| Formula | Symmetry | Case | Functional | Remark | Result |
|---|---|---|---|---|---|
| 3-layer stack of BN in Ab Ba Ab stacking | - | sites lettered from the bottom, anions in capitals | rev-vdW-DF2 | not checked against measurements | valence band edge E_v relative to the vacuum above the top surface -6.025 eV; conduction band minimum relative to the top vacuum level -1.718 eV |
| Sn(NMe2)4 adsorbed on a free monolayer of MoS2 | - | coverage 0.72 per nm², intact | r2SCAN+rVV10 | - | distortion energy of the surface on adsorption 0.00 eV; ΔE_def of the adsorbate 0.14 eV; adsorbate-surface interaction energy relative to the deformed fragments -0.88 eV; dispersion component of the adsorption energy from the nonlocal correlation functional -0.66 eV |
| amorphous Al2O3 with 7.2 OH per nm², carrying the product of Mo(cht)(CO)3 → Mo(cht)(CO)2* + CO | - | H2 adsorbed, 1.11 nm² cell | transition-state theory on r2SCAN+rVV10 | not checked against measurements; one patch of a glass that a learned potential made; the slab has a lower form | k_B T² d ln k_des/dT for molecular desorption at 250 °C 0.04 eV; log₁₀ of the Arrhenius prefactor for desorption of the intact molecule, in s⁻¹, at 250 °C 13.3; base-10 logarithm of the rate constant for desorption of the intact molecule in s⁻¹ at 150 °C 12.8; base-10 logarithm of the rate constant for desorption of the intact molecule in s⁻¹ at 250 °C 12.9; base-10 logarithm of the rate constant for desorption of the intact molecule in s⁻¹ at 350 °C 12.9; base-10 logarithm of the rate constant for desorption of the intact molecule in s⁻¹ at 450 °C 13.0 |
| AlN(0001) with a mixed 3:1 NH₂:NH₃ termination, one group on every top Al atom | - | trimethoxy(propyl)silane adsorbed, 1.00 nm² cell, gas at 10 Pa | transition-state theory on HSE06-D3(BJ)//r2SCAN+rVV10 | not checked against measurements; the polar slab has an unscreened field | log₁₀ of the equilibrium fractional surface coverage of the undissociated molecule at 250 °C, reactions excluded -7.2 |
| electron-induced loss of a singly charged fluorine cation from gas-phase CH₂FCHF leaving neutral C₂H₃F and 2 free electrons | - | parent molecule: 1,2-difluoroethyl radical | r2SCAN-D4//ωB97X-D3(BJ) | not checked against measurements | thermochemical onset at 0 K 19.71 eV |
| low-cristobalite SiO₂(101) carrying 4.9 single silanol (≡Si–OH) sites per nm² | - | etch step (*O)SiF3 + NH3(g) → *OH + SiF3(NH2)(g) (NH3 breaking the last Si-O back bond; once the site has reacted with 2 HF), 1.63 nm² cell | r2SCAN+rVV10 | - | Si-N distance at the transition state (a bond that the reaction forms) 1.77 Å; O-H distance at the transition state (a bond that the reaction forms) 1.66 Å; scissile N–H bond length in the transition structure 1.07 Å; scissile Si–O bond length in the transition structure 2.77 Å |
| a-InGaZnO₄ | - | Ga atom (bonded to 5 O; 2.86 Å from the defect) at interstitial H (charge +1; as a hydroxyl; nearest metals Zn at 2.2 Å, In at 2.6 Å, Ga at 2.7 Å, In at 2.8 Å and Ga at 2.9 Å) | DFT-r2SCAN | not checked against measurements; a learned potential made the glass; without the cell's charged background, about 0.2 eV higher per unit of positive charge; with the core hole its sign may differ | initial-state Ga 1s binding energy relative to the average for gallium in the defect-free film 0.46 eV; Ga 1s binding energy shift without final-state effects, relative to the same atom in the absence of the defect -0.02 eV |
| HCl adsorbate on Ni-terminated δ-Ni₂Si(100) (lattice axes b < a < c) | - | - | optB88-vdW//rev-vdW-DF2 | the same calculation in rev-vdW-DF2 missed its lab check; some starts fell apart, so it may be short-lived | adsorption energy ΔE_ads (exothermic negative) -0.49 eV |
| Si(100)-(2×1) passivated with one H per dimer atom (two per dimer) at an adsorbed HCl coverage of 3.4 per nm² | - | 1.18 nm² cell | r2SCAN+rVV10 | a rebuilt layer, which a real surface needn't reach; from a provisional projection | pre-modification mean ICOHP of the Si-Si back bonds that survive, at surface Si that becomes bonded to 1 added H -5.47 eV; back-bond strength as mean ICOHP after modification, intact Si–Si bonds of surface Si bonded to 1 added H -5.61 eV |
| GaN(101̄0) with all top-layer Ga and N atoms singly terminated by OH and H, respectively | - | etch step *Ga + *OH + HBr(g) → *Ga-Br + H2O(g) (HBr turning OH into H2O), 0.99 nm² cell | rev-vdW-DF2//r2SCAN+rVV10 | not checked against measurements; a higher saddle may lie on the way; the saddle covers only a later part of the step | barrier height above the first point on the reaction path 0.30 eV; TS energy relative to isolated reactants -0.66 eV; ΔE_overall (maximum of later-state minus earlier-state energy, incl. desorption) 0.64 eV |
| single copper adatom on suspended monolayer TiS₂ (1T polytype) without defects | - | - | HSE06+rVV10 on r2SCAN+rVV10 geometries | not checked against measurements | penetration barrier through the sheet from the landing site 1.85 eV |
| the aqueous cleavage of the Ge-O bond of GeF3-OSiH3 (a cluster model of SiGe's oxide) by F⁻ | - | 3 further explicit waters, etchant at 1 mol/L, associative path | ωB97M-V/SMD//B3LYP-D4 | this method missed its lab check | Gibbs energy change ΔG for forming the prereaction complex from the separated reactants at 25 °C 40.3 kJ mol⁻¹; free energy of intermediate 1 (adduct) at 25 °C with respect to the separated reactants -52.7 kJ mol⁻¹; ΔG(TS2) vs. separated reactants (Ge–F formation, 3 H transfers, 25 °C) -36.7 kJ mol⁻¹; Gibbs free energy change from the separated reactants to the second intermediate, an adduct, at 25 °C -85.4 kJ mol⁻¹; ΔG(separated reactants → TS3) at 25 °C with 2 H transfers in TS3 -58.3 kJ mol⁻¹; ΔG(separated reactants → adduct IM3) at 25 °C -68.1 kJ mol⁻¹ |
| polar o-ZrO₂ with 6.25% of the cations replaced by Mn and 3.12% of the O sites left vacant as compensation | - | stress-free, one quasi-random Zr30Mn2O62 cell | r2SCAN+rVV10 | not checked against measurements | average high-frequency dielectric constant ε_∞ 5.01 |
| the gas-phase dissociative ionization e⁻ + SnOF → SnF + O⁺ + 2 e⁻ | - | - | r2SCAN-D4//ωB97X-D3(BJ) | not checked against measurements | thermochemical onset at 0 K 17.30 eV |
| gas-phase reaction MnCp2 + NH3 → MnCp(NH2) + CpH | - | - | PBE0-D3(BJ) | not checked against measurements; a ground state's spin is unsure | ΔH_298K for the reaction 75.2 kJ mol⁻¹; ΔS_rxn at 298 K and 1 bar 16 J/(mol K) |
| [Zn(C₂H₃O₂)₂(H₂O)₄] dissolved in water | - | octahedral, singlet, ligand bound by 2 carboxyl O; ligand, in any protonation state: acetate | B3LYP-D4/C-PCM with 12 explicit outer waters | - | average Zn–O(carboxyl) bond length 2.135 Å; average zinc–water bond length 2.141 Å; n_HB donated to outer-shell waters 5; total number of HBs accepted from the outer solvating waters 7 |
| amorphous InGaZnO_x (In/Ga/Zn molar ratio 2/1/2) | - | O atom (bonded to 1 In, 1 Ga and 2 Zn at 1.83 to 2.25 Å), defect-free, quenched sample 3 | HSE06 on r2SCAN geometries | such values missed their lab check; a learned potential made the glass | oxygen-17 quadrupolar coupling C_Q -2.63 MHz |
| gaseous WF5(SH) | - | name: pentafluoro(sulfanyl)tungsten | B2GP-PLYP-D3(BJ)//ωB97X-D3(BJ) | not checked against measurements | IP_vert 10.97 eV; first adiabatic ionization energy 9.98 eV; vertical electron affinity 2.71 eV; adiabatic EA 3.18 eV; E(neutral) − E(anion) at the anion's equilibrium geometry 3.59 eV |
| an O vacancy near the interface of amorphous HfO2 on amorphous InGaZn4O7 | - | 0.6 Å into the amorphous InGaZn4O7 from interface 1, total charge 0, reaction: the O vacancy + H2 → 2 H on its cations | HISS | one path at one site in one model; the H2 is bound to the site; the products have a lower arrangement; not checked against measurements | reverse reaction barrier 1.52 eV |
| dissociative electron capture by gaseous MoOCl(NH₂) to give MoO(NH₂) + Cl⁻ | - | - | CCSD(T)//ωB97X-D3(BJ) | not checked against measurements; some of this molecule's thresholds have a large triples correction; a ground state's spin is unsure | thermochemical onset at 0 K 0.86 eV |
| H atom adsorbed on Ru(0001) at a Cl precoverage of 6.9 nm⁻² | - | 1.02 nm² cell | optB88-vdW//rev-vdW-DF2 | the same calculation in rev-vdW-DF2 missed its lab check on clean surfaces | formation energy relative to H₂(g) -0.23 eV; adsorption energy penalty vs. the clean surface (positive = weaker binding) 0.33 eV |
| HfSiO4 | I41/amd | vacancy of Si next to interstitial H, charge -3, atom: Hf with 8 O at 2.01 to 2.59 Å, 2.7 Å from the defect | PBEsol ΔSCF on r2SCAN geometries | such values missed their lab check, which had only other elements; the frozen core may make Hf's shifts 10 to 20% too large | change in hafnium 4f binding energy from its perfect-crystal value -1.61 eV |
| ordered Sc₀.₁₂₅Al₀.₈₇₅N | Cm | Ti_Sc, an ordered alloy | DD-RSH-CAM | less sure for a partly filled d or f shell; this method missed its lab check | E(+/0) - E_VBM 4.16 eV; donor ionization energy (+/0) 1.85 eV; acceptor ionization energy (0/−) 5.67 eV; E_CBM - E(0/−) 0.34 eV |
| Al(111) without adsorbates | - | recoil ejection of Al from the surface, kick along the outward normal to the Al atom, which has 9 Al-Al bonds to the surface and is outermost, 0.83 nm² cell at 0 K, one trajectory after a recoil of 4.55 eV | r2SCAN molecular dynamics | - | E_⊥(Al) at t = 81.32 fs 1.08 eV; E_⊥(Al) at t = 102.86 fs 0.64 eV |
| Al(acac) adsorbed on Ni(111) | - | acac: acetylacetonate | rev-vdW-DF2 | - | shortest Al-Ni distance (adsorbate Al, surface Ni) 2.33 Å; r_max(C–C), adsorbate-internal bonds 1.49 Å; intra-adsorbate Al–O bond length 1.83 Å; intra-adsorbate C–O bond length 1.30 Å |
| a (001) superlattice of rutile TiO2 and GeO2 | - | 3 and 3 cation planes in turn, stress-free, space group Amm2, the ideal rutile cell's axes a ≤ b, single domain at 0 K and fixed strain | r2SCAN+rVV10 with PBEsol's Born charges and ε∞ | this method missed its lab check; the cell is polar, so this may be a frozen ferroelectric's response; undoped rutile TiO2 comes out much too soft | finite-field dielectric constant along the stacking direction between ±1 MV/cm 25.5; dielectric polarisation induced along the layer normal by a 1 MV cm⁻¹ field 2.17 μC/cm2; energy stored per unit volume at 1 MV/cm along the layer normal 1.08 J/cm³ |
| surface-bound CCHCHCHCHC on silicon-terminated C54-TiSi₂(111) | - | - | rev-vdW-DF2 | - | net charge of the adsorbed species by Bader analysis -3.52 e; ΔWF on adsorption, 1.36 nm² per adsorbate -0.31 eV; highest harmonic wavenumber of the adsorbate 3075 1/cm |
| single gas-phase pair of neutral Se and Cs atoms | - | lowest electronic state found, positive if the Cs end is positive | scalar-relativistic r2SCAN | - | dipole moment μ at an interatomic distance of 0.7 Å -0.09 D; dipole moment μ at an interatomic distance of 0.8 Å 0.48 D; dipole moment μ at an interatomic distance of 0.9 Å 1.18 D; dipole moment μ at an interatomic distance of 1 Å 1.55 D; dipole moment μ at an interatomic distance of 1.1 Å 1.58 D; dipole moment μ at an interatomic distance of 1.2 Å 1.52 D |
| MoCl5 adsorbed on hydroxylated wurtzite ZnO(10-10), with 3.0 terminal OH, 3.0 bridging OH and 3.0 H2O per nm² | - | coverage 0.75 per nm², intact | r2SCAN+rVV10 | at best metastable, as a reacted form is lower in r2SCAN+rVV10; a bond of the surface opens | shortest adsorbate–surface Cl–Zn distance 2.63 Å; shortest adsorbate–surface Mo–O distance 1.74 Å; smallest H-acceptor separation among surface-donated O-H···Cl hydrogen bonds 2.23 Å; largest change in molybdenum-chlorine bond length on adsorption 0.353 Å |
| reaction of Ti(N(CH₃)₂)2Cl₂* with AlH(CH₃)₂* to form Ti(N(CH₃)₂)2Cl* and AlH(CH₃)₂Cl* on Al-terminated Al₃Ti(110) | - | - | RPBE//rev-vdW-DF2 | the program warned about an electronic state | activation energy relative to the separately adsorbed reactants 0.72 eV |
| the reaction PO* → O* + P* on Al-terminated RuAl(100) | - | - | optB88-vdW//rev-vdW-DF2 | not checked against measurements | reaction energy with each species adsorbed separately -0.88 eV |
| H₂SO₄-mediated water attack that cleaves the Si–O bond of Si(OSiH₃)₂(CH₃)-OSiH₃ (a molecular model of a low-κ organosilicate) in aqueous solution | - | 3 further explicit waters, etchant at 1 mol/L, its parts already together, an alternative to the lowest path found, associative path | r2SCAN-D4/SMD//B3LYP-D4 | this method missed its lab check | ΔG‡(25 °C, largest rise from reactants or any earlier minimum) 97.8 kJ mol⁻¹ |